SiC (space group P63mc), substitutional Pb on the Si site at the (4,4) quadruple Shockley stacking fault on the (0001) plane, 4H polytype, Zhdanov stacking sequence running towards the silicon face, in the 0 charge state by r²SCAN (VASP) -> net atomic charge of Pb from Bader analysis, site nearest the fault plane 1.1 e, minimum Pb–C separation for the site nearest the fault plane 2.149 angstrom, Pb off-site displacement (site nearest the fault plane) 0.00 angstrom, Bader charge of Pb far from the fault 1.1 e, smallest lead–carbon separation well away from the fault 2.149 angstrom, off-center displacement of Pb far from the fault 0.01 angstrom
Al-doped anatase TiO2 with 4 Al substituting for Ti and 2 oxygen vacancies per 12 formula units, space group P1, single quasi-random configuration, relaxed stress-free cell by DFT (LDA) (remark: not checked against measurements) -> calculated VBM–CBM gap 3.02 eV
polar orthorhombic (Pca21) Hf0.5Zr0.5O2 with Ce on 6.25% of the cation sites, (001) thin film under +2% epitaxial strain, equal biaxial, one Hf15Zr15Ce2O64 SQS supercell, single-domain, Cartesian 1 along the longest lattice vector of the polar cell, 3 along +P with fluorite as the zero of polarization by DFT-PBEsol (remark: not checked against measurements) -> elastic constant C44 79 GPa, elastic constant C55 64 GPa, elastic constant C66 97 GPa
amorphous SiO2 with 4.1 Si-CH3 groups/nm², reaction RuO4 → RuO4* (with its Ru=O added across a bond of the surface's Si, which opens), supercell area of 1.45 nm² by optB88-vdW//r²SCAN+rVV10 (remark: r2SCAN+rVV10 missed its lab check on barriers; a lower, reacted state exists; may include the release of crowding strain; one patch of a glass that a learned potential made; the slab may have a lower form) -> E_a from the adsorbed state 1.89 eV
gas-phase dissociative ionization e⁻ + SiCl2(NMe2) → SiCl2 + NMe2⁺ + 2 e⁻ by PBE0-D3(BJ)//ωB97X-D3(BJ) (remark: not checked against measurements; a ground state's spin is unsure; the ion is taken intact, though it has a lower isomer) -> thermochemical onset at 0 K 11.01 eV
gas-phase ligand-exchange reaction SiH(CH3)3 + Si2H6 → SiH2(CH3)2 + CH3SiH2SiH3 by PBE0-D3(BJ)//ωB97X-D3(BJ) (remark: not checked against measurements) -> enthalpy change from reactants to products at 298 K 5.1 kJ mol⁻¹
Fe + Hf system (two neutral atoms in free space), state: lowest found, ratio: interaction energy / unscreened nuclear repulsion energy by scalar-relativistic r²SCAN (remark: not checked against measurements) -> interatomic screening function at 0.7 Å separation 0.0172, interatomic screening function at 0.8 Å separation 0.0108, interatomic screening function at 0.9 Å separation 0.00683
a-Al2O3 with an OH site density of 7.2 sites/nm², reaction O-H* + MoO2Cl2 → O-MoO2Cl* + HCl at a full inhibitor layer of methanesulfonic acid (bound by MeSO3H + OH* → CH3SO3* + H2O; 3.6 per nm²), less one molecule per cell,, supercell area of 1.11 nm² by r²SCAN+rVV10 (remark: one patch of a glass that a learned potential made; the slab has a lower form) -> d(H–Cl) of the reacting pair at the TS 1.52 angstrom, d(Mo–O) of the reacting pair at the TS 1.97 angstrom, d(O–H) of the reacting pair at the TS 1.22 angstrom, d(Mo–Cl) of the reacting pair at the TS 3.01 angstrom
H interstitial in 2:1:1 (In:Ga:Zn) amorphous In-Ga-Zn oxide, simulation cell of 171 atoms, sample ID 5 by HSE06 + transition-state theory with r²SCAN prefactors (remark: a learned potential made the glass; the activation energy is too high, to judge by measurements) -> log10 of the defect diffusion coefficient in cm²/s for charge state +1 at 100 °C -22.3, log10 of the defect diffusion coefficient in cm²/s for charge state +1 at 200 °C -17.8, log10 of the defect diffusion coefficient in cm²/s for charge state +1 at 300 °C -14.9, log10 of the defect diffusion coefficient in cm²/s for charge state +1 at 400 °C -12.9
amorphous InGaZnO4 surface bearing 6.9 OH groups per nm², reaction O-H* + TiCl4 → O-TiCl3* + HCl (first ligand exchange), surface supercell of 1.16 nm² by r²SCAN+rVV10 (remark: not checked against measurements; one patch of a glass that a learned potential made) -> energy change from the separated reactants to the separated products, at the energetically preferred site found -1.23 eV
reaction Ru(EtCp)(dmpd)* + O* → Ru(CH3C(CH2)CHC(CH2)CH2)(EtCp)* + OH* on Ru(10-15), dmpd: 2,4-dimethylpentadienyl by harmonic transition-state theory on rev-vdW-DF2 (remark: this method missed its lab check on barriers; the barrier may be too low, as DFT didn't follow the whole path; the barrier may be far too high, as the path may not begin at the reactant's lowest pose) -> log10 of the forward reaction rate per site in s⁻¹ at unit coverages and 200 °C -7.8, log10 of the forward reaction rate per site in s⁻¹ at unit coverages and 300 °C -4.4, log10 of the forward reaction rate per site in s⁻¹ at unit coverages and 400 °C -2.0, common logarithm of the rate constant of the back reaction in s⁻¹ per site, at 300 °C and unit coverages -13.4
Si-N bond breaking by H2O (H2SO4-assisted, aqueous, Si3N4 cluster model Si(NHSiH3)3-NH2), with 3 extra waters treated explicitly, 1 mol L⁻¹ preassembled etchant, via an associative path other than the lowest path identified by PBE0-D3(BJ)/SMD//B3LYP-D4 (remark: this method missed its lab check; ωB97M-V's Si-N barriers are far below those from measured etch rates) -> maximum Gibbs energy rise from the reactants or any minimum to a later transition state at 25 °C 49.2 kJ mol⁻¹
polar dissociation of an isolated OsOCl molecule to OsO⁺ and Cl⁻ by electron impact by PBE0-D3(BJ)//ωB97X-D3(BJ) (remark: not checked against measurements; a ground state's spin is unsure) -> thermochemical onset at 0 K 9.83 eV
gas-phase dissociative electron attachment e⁻ + PH2(SiMe3) → PH(SiMe3)⁻ + H by B2GP-PLYP-D3(BJ)//ωB97X-D3(BJ) (remark: not checked against measurements) -> thermochemical onset at 0 K 1.79 eV
amorphous multicomponent oxide with In, Ga and Zn cations in a mole ratio of 1:3:6, Zn atom (bonded to 3 O and 1 H; to 4 O without the defect; 1.78 Å from the defect) at an O vacancy holding one H (charge +1; as H on metal; the missing O was bonded to 1 In, 1 Ga and 2 Zn; nearest metals Ga at 1.9 Å, Zn at 2.0 Å, Zn at 2.4 Å, In at 2.8 Å and Zn at 3.6 Å) by DFT (r2SCAN) (remark: such values missed their lab check; a learned potential made the glass) -> ⁶⁷Zn quadrupolar coupling constant C_Q -24.1 MHz, electric-field-gradient (EFG) asymmetry η 0.45
Nb3SnS6 (space group P6322), DFT-r2SCAN optimised crystal structure by LAK + Boltzmann transport with a constant mean free path (remark: the same calculation in r2SCAN missed its lab check; so anisotropic that a polycrystal's value can lie far from the mean) -> low-field ordinary Hall constant at 295 K for a field applied along the a direction (positive if hole-like) 8.49 ×10⁻¹⁰ m³/C, R_H (ordinary, B → 0, B ∥ c, T = 295 K, negative if electron-like) 15.8 ×10⁻¹⁰ m³/C, orientation-averaged normal Hall coefficient at 295 K (low field, negative for n-type conduction) 10.9 ×10⁻¹⁰ m³/C
a-Ga-Zn-O (cation ratio Ga:Zn = 1:2), O atom (bonded to 2 Ga and 1 Zn; 3.06 Å from the defect) at an O vacancy (charge 0; the missing O was bonded to 2 Ga and 2 Zn; nearest metals Ga at 1.6 Å, Ga at 1.7 Å, Zn at 2.6 Å, Zn at 2.8 Å and Zn at 3.3 Å) by LAK on r²SCAN geometries (remark: such values missed their lab check; a learned potential made the glass; includes a lasting rearrangement of the glass) -> oxygen-17 quadrupolar coupling C_Q 5.07 MHz
slab model of the tetragonal HfO2 (110) surface (P42/nmc, free-standing, 3 cation layers), indices in the a, b, c = 3.6, 3.6, 5.2 Å setting, adsorbate-free by r²SCAN on r²SCAN+rVV10 geometries (remark: not checked against measurements; the film left that phase as it relaxed, and what it became depends on the search) -> surface excess energy per unit area relative to the parent crystal, averaged over both sides 1.397 J m-2, relative energy ΔE referenced to monoclinic P21/c bulk 903.3 meV per cation, magnitude of the vacuum-level step across the film 0.01 eV
N at the Σ13(431)[-111] symmetric tilt GB in bcc Mo, interstitial solute, areal density 0.99 nm⁻² by DFT (r2SCAN) -> smallest distance between an nitrogen atom and any molybdenum atom 2.09 angstrom, Bader charge on the nitrogen solute -1.51 e, expansion normal to the boundary relative to the clean boundary 0.02 angstrom
the reaction Pt(CH3)2(CO)2(g) + 1/2 Si2H6(g) → PtSi(s) + 2 CO(g) + 3/2 H2(g) + 2 CH3(g) by rev-vdW-DF2 (remark: this method missed its lab check, putting depositions too far uphill) -> reaction energy (electronic) 2.58 eV, Δ_rG at 200 °C, p_i = 1 bar for every gas -0.24 eV, Δ_rG at 300 °C, p_i = 1 bar for every gas -0.74 eV, Δ_rG at 400 °C, p_i = 1 bar for every gas -1.25 eV
bare tungsten(110), reaction HfCpCl3 → C5H4Cl3Hf* + H* (by C-H scission; HfCpCl3 = trichloro(cyclopentadienyl)hafnium) at a full inhibitor layer of acetylacetone (enol) (bound by Hacac → C5H7O2* + ½ H2; 2.7 per nm²), 1.48 nm² surface unit cell, gas-phase pressure of 10 Pa by transition-state theory on r²SCAN+rVV10 (remark: not checked against measurements; with estimated vibrations) -> log10 of the frequency factor for reaction of the adsorbed molecule in s⁻¹ at 250 °C 12.2, log10 of the first-order rate constant for reaction of the adsorbed species, in s⁻¹, at 250 °C -16.4
GaN(0001) with 75% of the surface Ga atoms terminated by NH2 and 25% by NH3, after replacement of 8.6 NH2/nm² with F, reaction NH2(surface) + 1/2 F2(g) → F(surface) + 1/2 N2(g) + H2(g), cell area 1.05 nm² by HSE06//r²SCAN+rVV10 (remark: not checked against measurements; the polar slab has an unscreened field) -> mean energy of reaction for building up this coverage from zero -2.70 eV
substitutional Cl on Al sites at the RuAl(110)/TaN(0001) interface (WC-type TaN, Ta-terminated), solute coverage 1 atom per 1.51 nm², 6:10 coincidence cell, 24.7° rotation, TaN strained 1.6% and -0.5% by DFT-PBEsol (remark: not checked against measurements; an idealized interface, with no sites tried inside the TaN) -> impurity segregation energy at the most favourable site with respect to a substitutional lattice site in bulk RuAl (negative = exothermic) -1.46 eV
a free-standing (101) film of 4 cation layers cut from polar orthorhombic (Pca21) Hf0.5Zr0.5O2, polar axis c, Hf and Zr in alternate planes, bare by r²SCAN+rVV10 (remark: not checked against measurements; the k-mesh can miss a band edge) -> ionization potential of the positively poled surface 5.35 eV, ionisation energy I of the surface with negative bound charge 6.29 eV, EA (positive polar face) 1.88 eV, EA (negative polar face) 2.83 eV, calculated VBM–CBM gap (counting any surface states) 3.46 eV
a-In-Zn-O (In:Zn = 2:1) containing an H_i defect, simulation cell of 168 atoms, sample ID 5 by r²SCAN + transition-state theory (remark: a learned potential made the glass; the activation energy is too high, to judge by measurements) -> activation energy for defect diffusion (charge +1, 100–400 °C) 1.26 eV, log10 of the pre-exponential factor of the diffusion coefficient in cm²/s, q = +1, from 100 to 400 °C -1.6
nitrogen outdiffusion at the rhodium (100) surface, 1.7 N/nm², subsurface (≤ 2.15 Å deep) → surface, most stable site of each by RPBE on rescaled rev-vdW-DF2 geometries -> overall classical barrier height (ZPE excluded) 0.07 eV
gas-phase dissociation n-C6H14 → CH3CHCH2CH2CH2CH3 + H, parent molecule: hexane by B2GP-PLYP-D3(BJ)//ωB97X-D3(BJ) (remark: not checked against measurements) -> bond dissociation energy D_0 4.08 eV
fluorinated bixbyite In2O3(111), with 3.4 F per nm², reaction In(acac)* + 2 F* → In vacancy + InF2(acac)(g) at a top In atom (originally bonded to 3 O and 3 F), 1.78 nm² cell by ωB97M-V//r²SCAN+rVV10 (remark: not checked against measurements; a state may be metastable) -> etch product desorption energy 6.10 eV
monoclinic Ga2O3, N at the O position, charge +2, spin 1/2, on the O site with 3 Ga at a mean 1.91 Å, about C1 symmetry, nucleus: Ga with 5 O at 1.92 to 2.09 Å and 1 N at 2.10 Å, 2.1 Å from the atom with the most spin by PBEsol on HSE06 geometries -> C_Q(⁶⁹Ga) -6.64 MHz, spin density integrated over the atom's Voronoi cell 0.001 electrons
H/Si(111) (initially one H atop each surface Si) with 2.6 × 10¹⁴ cm⁻² of added HCl, recoil ejection of H from the surface, T = 0 K, cell area A = 1.15 nm², E_recoil = 3.776 eV, outward and ⊥ surface, H bound to 1 surface Si, height −0.70 Å relative to the topmost atom, single trajectory by r²SCAN molecular dynamics -> maximum attractive force on the departing H atom 3.03 eV/Å, displacement of H along the outward surface normal at the maximum restoring force 0.53 angstrom, polar angle of the outgoing velocity as the H comes free 16 deg, in-plane E_k of the H recoil as it escapes the surface 0.02 eV, E_kin of the slab at the instant the ejected H clears the surface 0.05 eV, displacement of the most displaced slab atom as the hydrogen atom clears the surface 0.17 angstrom
silicon-alloyed rutile TiO2 containing 1 Si in place of Ti per 8 formula units, (101) film coherently strained to SnO2, space group P1, axes of the ideal rutile cell, single domain at 0 K and constant strain by DFT-PBEsol (remark: the same calculation in r2SCAN+rVV10 missed its lab check; the cell is polar, so this may be a frozen ferroelectric's response; r2SCAN+rVV10 missed a lab check of how strain shifts anatase's soft mode; undoped rutile TiO2 comes out much too soft) -> field-induced polarization perpendicular to the film at 1 MV/cm, for the softer field polarity 4.47 μC cm⁻², ESD (1 MV/cm, field normal to film, softer sense) 2.23 J/cm³
a free-standing (111) film of 5 cation layers cut from cubic (fluorite, Fm-3m) CeO2, with 7 H2O taken up on each face per 51 Å² cell by r²SCAN+rVV10 (remark: not checked against measurements) -> average bond length in cation layer 1 from the surface (averaged over both surfaces) 2.330 angstrom, average bond length in cation layer 2 from the surface (averaged over both surfaces) 2.349 angstrom, average bond length in cation layer 3 from the surface (averaged over both surfaces) 2.350 angstrom